Calculated properties

## amorphous HfO2 surface with an F coverage of 6.7 nm⁻², ligand transfer F* + Ga(CH3)3 → CH3* + GaF(CH3)2, which hands CH3 to a top Hf atom (originally bonded to 5 F and 1 O), 1.19 nm² cell
r2SCAN+rVV10 results
remark: one patch of a glass that a learned potential made; the saddle may be that of another motion; the surface is metastable, as it has a lower form
Bader charge of the reacting Hf atom at the transition state: 2.69 e
Bader charge of the reacting F atom at the transition state: -0.78 e
Bader charge of the reacting Ga atom at the transition state: 1.50 e
Bader charge of the reacting C atom at the transition state: -0.50 e

## quartz (SiO2) in P3221, phosphorus-for-silicon substitution adjacent to a silicon vacancy defect (PSi–VSi), net spin 1 μB at charge 0 and 0 μB at charge -1, in a metastable form at charge 0
DD-r2SCAN results
mass-weighted displacement ΔQ between the charge states (0/-1): 2.07 amu^½ Å
largest displacement of an atom between the charge states (0/-1): 0.17 Å

## wurtzite Al0.75Sc0.25N with Mg on 2.08% of the cation sites and Si on 2.08% of the cation sites, stress-free, one quasi-random Al34Sc12SiMgN48 cell, uniform polarization reversal through the layered hexagonal structure
LDA results
remark: not checked against measurements
switching barrier: 83.4 meV per formula unit
energy of the reversed state relative to the start, with the dopants left in place: 7.5 meV per formula unit
spontaneous polarization (half the charge switched along c): 117.4 μC/cm²

## RuTi in Pm-3m, zinc diffusing by the vacancy mechanism, on Ru's site, paired with a vacancy of Ru
RPBE on r2SCAN geometries results
remark: not checked against measurements; an upper bound; activation energies built on it missed their lab check
migration barrier (in all three dimensions): 3.84 eV
top of the highest hop in which the guest moves (above the lowest guest-vacancy pair): 3.14 eV

## NiSi in Pnma, C at a vacancy trap on the Ni sublattice
r2SCAN+rVV10 on rescaled r2SCAN geometries results
remark: not checked against measurements
log10 of the vacancies per host atom needed to trap half of the C (100 °C): -25.7
log10 of the vacancies per host atom needed to trap half of the C (400 °C): -14.2
log10 of the vacancies per host atom needed to trap half of the C (800 °C): -8.9

## amorphous ternary oxide containing gallium and zinc in a mole ratio of 1 to 5, Zn atom (bonded to 4 O at 1.93 to 2.01 Å), defect-free, quenched sample 7
HSE06 on r2SCAN geometries results
remark: such values missed their lab check; a learned potential made the glass
quadrupole coupling C_Q of ⁶⁷Zn: 27.6 MHz

## Br-substituted TiO2-terminated tetragonal SrTiO3(001), initially bare, with 2.5 O per nm² each swapped for 2 Br, 1.21 nm² cell
r2SCAN+rVV10 results
remark: a rebuilt layer, which a real surface needn't reach
highest occupied level of the slab's upper half (relative to vacuum): -7.50 eV
lowest unoccupied level of the slab's upper half (relative to vacuum): -5.46 eV

## product complex of the gas-phase abstraction Rh(EtCp)(CO)2 + F → Rh(cyclo[C(CHCH3)CHCHCHCH])(CO)2 + HF, doublet
ωB97M-V//ωB97X-D3(BJ) results
remark: not checked against measurements
enthalpy at 298 K relative to the separated reactants: -217.9 kJ/mol

## amorphous In-Ga-Zn oxide (In:Ga:Zn = 2:1:1), Ga atom (with a share of the trapped electrons; neighbours O at 1.96, 2.00, 2.03 and 2.22 Å; nearest metal Ga at 2.48 Å; 1.63 Å from the defect) at an O vacancy holding one H (charge -1; as H on metal; the missing O was bonded to 1 In, 2 Ga and 1 Zn; nearest metals Ga at 1.6 Å, Ga at 1.6 Å, Zn at 2.1 Å, In at 2.1 Å and In at 3.7 Å)
r²SCAN results
remark: a learned potential made the glass; it may ionize in a larger cell; metals trap two of the electrons, and in HSE06 such forms are almost never as stable as charge +1
gain of s electrons in the atom's sphere (relative to the same atom without the defect): 0.11

## CH2CHCH2-precovered Rh(111) (3.0 CH2CHCH2 per nm²) with adsorbed HCOOH, 1.01 nm² cell
rev-vdW-DF2 results
remark: this method missed its lab check on clean surfaces
adsorption energy (negative if bound): -0.62 eV

## zircon-type HfSiO4, cobalt-for-hafnium substitution (CoHf), net spin 4 μB at charge -1 and 3 μB at charge -2
HISS results
remark: this method missed its lab check
transition level above valence band (-1/-2): 2.77 eV
transition level below conduction band (-1/-2): 5.44 eV

## amorphous oxide with a metal composition of In:Ga:Zn = 2:3:1, H atom (neighbours Ga at 1.65 Å (which has 4 O), Zn at 1.72 Å (3 O); nearest O at 2.53 and 2.58 Å) at an O vacancy with one H 2.0 Å away (charge -1; as H on metal; the missing O was bonded to 1 In and 2 Ga; the metals nearest to the vacant site are In at 1.5 Å, Ga at 2.0 Å, Ga at 2.6 Å, Zn at 3.3 Å and Ga at 3.4 Å)
HSE06 on r2SCAN geometries results
remark: such values missed their lab check, which had only other elements; a learned potential made the glass; it may ionize in a larger cell; metals trap two of the electrons, and in HSE06 such forms are almost never as stable as charge +1
quadrupole coupling C_Q of ²H: 0.087 MHz
field-gradient asymmetry η: 0.14

## hydroxylated α-Al2O3(1-102) with 4.1 terminal and 4.1 bridging OH per nm², ordered monolayer of the aminosilane C10H17NSi (O-H* + R-SiMe2(NMe2) → O-SiMe2R* + HNMe2, R = phenyl)
BEEF-vdW on rev-vdW-DF2 geometries results
remark: not checked against measurements; a small difference, which magnifies errors
reaction energy per added molecule (on going from 2.05 to 2.74 per nm², negative if favourable): -0.6 eV

## aqueous-phase H3PO4 attack that cleaves the Ti–O bond of the Ti-silicate model cluster Ti(OH)3-OSi(OH)3, 3 further explicit waters, etchant at 1 mol/L, a path on which the metal first binds the new group
ωB97M-V/C-PCM//B3LYP-D4 results
remark: this method missed its lab check; includes the metal's uptake of water; the metal may hold too few waters; forms with a further bridge, which can be much lower, were left out
Gibbs energy of the third intermediate relative to the separated reactants (with the bond whole and a new group other than water on the metal, 25 °C): -11.6 kJ/mol
Gibbs energy of the fourth transition state relative to the separated reactants (Ti-O breaks, 25 °C): 2.9 kJ/mol
Gibbs energy of the product complex relative to the separated reactants (25 °C): -31.8 kJ/mol

## amorphous oxide with a metal composition of In:Ga:Zn = 1:4:1, Ga atom (bonded to 4 O; 3.28 Å from the defect) at an O vacancy holding one H (charge +1; as H on metal; the missing O was bonded to 1 In, 1 Ga and 1 Zn; nearest metals Ga at 1.9 Å, In at 2.2 Å, Zn at 2.2 Å, Ga at 3.4 Å and Ga at 3.6 Å)
LAK on r2SCAN geometries results
remark: such values missed their lab check; a learned potential made the glass
quadrupole coupling C_Q of ⁷¹Ga: 17.4 MHz

## ZrO2 in non-crystalline form, reaction Zr-O + H2S → Zr-SH + H-O of one molecule with one Zr-O bond, at one 2.13 Å bond picked as typical, with the attacked Zr bonded to 7 O, and the leaving O to 3 Zr at angles of 123° and 127° to the bond
r2SCAN+rVV10 results
remark: a learned potential made the glass; the molecule splits at another bond first; the attacked bond doesn't fully break
calculated gap of the cell at Γ (in the product): 3.60 eV

## adsorbate-free Cu (111) facet, C atom (bonded to 3 H and C; one of 6 alike) of intact adsorbed Mo(NtBu)2(NMe2)2, coverage 0.67 per nm²
RPBE ΔSCF on r2SCAN+rVV10 geometries results
remark: its lab check passed, but had no case like this; the hole is probably overscreened in this small cell; a charge-transfer final state, so the main line may lie higher
core-level C 1s binding energy (from the Fermi level, calibrated to one measured line): 285.28 eV

## gaseous In(NCO)2, name: bis(isocyanato)indium
binary-encounter-Bethe (BEB) theory on G0W0 levels//ωB97X-D3(BJ) results
remark: this method missed its lab check
peak total electron-impact ionization cross section: 13.4 Å²

## the reactant complex of the gas-phase abstraction Ru(EtCp)(dmpd) + F → Ru(CH3C(CH2)CHC(CH2)CH2)(EtCp) + HF, doublet; dmpd: 2,4-dimethylpentadienyl
PW6B95-D3(BJ)//ωB97X-D3(BJ) results
remark: not checked against measurements
enthalpy at 298 K relative to the separated reactants: -233.9 kJ/mol

## β-Si3N4(0001) with 6.0 NH2 and 6.0 NH per nm², reaction N-SiH(NMe2)2* + N → N-Si(NMe2)2* + NH (hydrogen abstraction by a radical; following N-H* + SiH(NMe2)3 → N-SiH(NMe2)2* + HNMe2; the grafted Si is bonded to one NH of the surface), 1.50 nm² cell
transition-state theory on RPBE//r2SCAN+rVV10 results
remark: not checked against measurements
log10 of the rate of crossing the barrier in s⁻¹ (from the gas at 1 Torr, per free site, 100 °C): 1.9
log10 of the rate of crossing the barrier in s⁻¹ (from the gas at 1 Torr, per free site, 200 °C): 2.5
log10 of the rate of crossing the barrier in s⁻¹ (from the gas at 1 Torr, per free site, 300 °C): 3.0
log10 of the rate of crossing the barrier in s⁻¹ (from the gas at 1 Torr, per free site, 400 °C): 3.3

## orthorhombic Hf0.5Zr0.5O2 between TiN(111) electrodes, added Al atom (bonded to 3 O at 1.83 to 1.92 Å and 1 Ti at 2.88 Å; 2.8 Å into the orthorhombic Hf0.5Zr0.5O2 from the electrode's outer plane that the polarization points towards) at Al on Zr's site (2.8 Å into the orthorhombic Hf0.5Zr0.5O2 from the electrode's outer plane that the polarization points towards) in a stack
r²SCAN results
remark: one small model of the interface; the stack's own moments are left out
Bader charge of Al (ground state): 1.58 e
gain of electrons on the atom with a core hole (in the bands within about 1 eV of the Fermi level): 0.05

## ordered Hf0.5Zr0.5O2 in Pc, fluorine-for-oxygen substitution adjacent to a nitrogen-for-oxygen substitution (FO–NO), polar orthorhombic phase, Hf and Zr in alternate (001) planes, charge -1, spin 1/2, on the O site with 1 Hf and 2 Zr at a mean 2.11 Å and the O site with 2 Hf and 2 Zr at a mean 2.19 Å, about C1 symmetry, nucleus: Hf with 7 O at 2.06 to 2.23 Å, 3.38 Å from the atom with the most spin
HSE06 results
net spin on the atom (in its Voronoi cell): 0.019 electrons
net s spin on the atom (in its PAW sphere): 0.001 electrons
net d spin on the atom (in its PAW sphere): 0.018 electrons

## SiO2 on the (001) surface of Si0.75Ge0.25 constrained in plane to the silicon lattice, Ge vacancy (charge -1; spin moment 1 μB; 2.1 Å into the Si0.75Ge0.25 from the interface; nearest its centre are Si at 0.8 Å, Si at 2.1 Å and O at 2.2 Å) in a stack
PBEsol on HSE06 geometries results
remark: atoms' shifts narrowly missed their lab check; one small model of the interface; the alloy is an ordered stand-in
initial-state Si 2p binding-energy shift caused by the defect (one atom 0.8 Å from the defect's centre): 0.06 eV
initial-state Si 2p binding-energy shift caused by the defect (one atom 2.1 Å from the defect's centre): -0.70 eV
initial-state O 1s binding-energy shift caused by the defect (one atom 2.2 Å from the defect's centre): -0.69 eV
initial-state Ge 2p binding-energy shift caused by the defect (one atom 2.3 Å from the defect's centre): -0.55 eV
initial-state Si 2p binding-energy shift caused by the defect (one atom 2.4 Å from the defect's centre): -0.65 eV
initial-state O 1s binding-energy shift caused by the defect (one atom 2.4 Å from the defect's centre): -0.85 eV

## gas-phase addition MoO2(acac)2 + Si2H6 → Mo(SiH3O)2(acac)2, acac: acetylacetonate
PW6B95-D3(BJ)//ωB97X-D3(BJ) results
remark: not checked against measurements
reaction enthalpy at 298 K: -230.7 kJ/mol